Within ωB97M-V/SMD//B3LYP-D4, the aqueous cleavage of the Si-N bond of Si(NH2)3-NHSi(OH)3 (a cluster model of silicon nitride) by HF with H3O⁺ (3 further explicit waters, etchant at 1 mol/L, its parts already together, associative path) (remark: this method missed its lab check; in ωB97M-V/SMD it lies below a neighboring minimum, so is no barrier from that side) is found to have a free energy of the H-transfer transition state TS3 relative to the isolated reactants at 25 °C of -81.6 kJ/mol, a Gibbs free energy of the fourth transition state (H transfer) relative to the separated reactants at 25 °C of -95.9 kJ/mol and a Gibbs energy of the seventh transition state relative to the separated reactants (H transfer, 25 °C) of -135.7 kJ/mol.
Within rev-vdW-DF2//r2SCAN+rVV10, the reaction H2O(g) → O(surface) + H2(g) on initially unpassivated aluminum (100) surface with oxygen adsorbed to an areal density of 12.6 atoms/nm² (1.27 nm² cell) (remark: r2SCAN+rVV10 missed its lab check; a rebuilt layer, which a real surface needn't reach) is found to have an average reaction energy from zero to this coverage of -2.48 eV.
Se-doped wurtzite Zn0.67Mg0.33O (8.33% anion substitution) (stress-free, one quasi-random Zn32Mg16O44Se4 cell) was studied in r2SCAN+rVV10, where its mean Z*⊥(O), perpendicular to c equals -2.05 e and its mean Born effective charge of oxygen parallel to the c axis equals -2.12 e.
the reaction Ru(cymene)(tmm)(g) + 28 H2O(g) → Ru(s) + 14 CO2(g) + 38 H2(g) (cymene: p-cymene, tmm: trimethylenemethane) was studied in r2SCAN+rVV10//rev-vdW-DF2 (remark: this method missed its lab check, putting depositions too far uphill), where its ΔE_elec of reaction equals 16.47 eV, its reaction free energy at 200 °C with each gas at 1 bar equals -2.04 eV, its reaction free energy at 300 °C with each gas at 1 bar equals -4.49 eV and its reaction free energy at 400 °C with each gas at 1 bar equals -7.05 eV.
Within HSE06-D3(BJ)//r2SCAN+rVV10, the etch step (*O)3Si(CH3) + HF(g) + H2O(g) → (*O)3SiF + CH4(g) + H2O(g) (HF replacing CH3, with H2O as the proton's relay) on amorphous SiO2 with 4.1 Si-CH3 per nm² (at a site where one Si atom starts bonded to O at 1.62, O at 1.64, O at 1.67, C at 1.85 Å, 1.45 nm² cell) (remark: not checked against measurements; one patch of a glass that a learned potential made; one site of one small amorphous model) is found to have an E_coads of both molecules before reaction (negative if bound) of -0.95 eV.
N_i in fluorite CeO2 (in the growth that favours it most, with chemical potentials relative to the elements of -1.03 eV for N) was studied in r2SCAN with HSE06 band edges (remark: a lower state may be missing; not checked against measurements), where its formation energy in the +3 charge state with the Fermi level at the valence band maximum equals 0.19 eV, its formation energy in the +2 charge state with the Fermi level at the valence band maximum equals 1.25 eV, its formation energy in the +1 charge state with the Fermi level at the valence band maximum equals 2.88 eV, its formation energy in the 0 charge state with the Fermi level at the valence band maximum equals 5.60 eV, its formation energy in the -1 charge state with the Fermi level at the valence band maximum equals 7.40 eV and its formation energy in the -2 charge state with the Fermi level at the valence band maximum equals 11.84 eV.
HfO2 (polar orthorhombic Pca2₁) doped with Ni on 6.25% of the cation sublattice and charge-balanced by vacancies on 3.12% of O sites (stress-free, one quasi-random Hf30Ni2O62 cell) was studied in HSE06, where its direction-averaged clamped-strain static permittivity equals 20.4, its κ along the long axis a (static, fixed strain) equals 18.0, its clamped static relative permittivity along b equals 21.1 and its clamped static relative permittivity along the polar axis c equals 21.9.
An In atom (bonded to 5 O; 3.82 Å from the defect) at an O vacancy holding one H (charge -1; as H on metal; the missing O was bonded to 2 In and 2 Zn; nearest metals Zn at 1.8 Å, In at 2.0 Å, Zn at 2.3 Å, In at 2.7 Å and In at 3.7 Å) in amorphous 5:1:6 indium-gallium-zinc oxide was studied in r2SCAN (remark: not checked against measurements; a learned potential made the glass; it may ionize in a larger cell; metals trap two of the electrons, and in HSE06 such forms are almost never as stable as charge +1; without the cell's charged background, about 0.2 eV higher per unit of positive charge; with the core hole its sign may differ), where its initial-state contribution to the In 1s binding energy shift from the average over In atoms in the defect-free film equals -0.02 eV and its In 1s binding energy shift in the initial-state approximation, relative to the same atom without the defect equals 0.02 eV.